First-principles data

LaZr2Ga2 in I4/mmm; DFT-r2SCAN; mean Bader basin volume (La) 24.2 Å³; mean Bader basin volume (Zr) 20.7 Å³; mean Bader basin volume (Ga) 27.2 Å³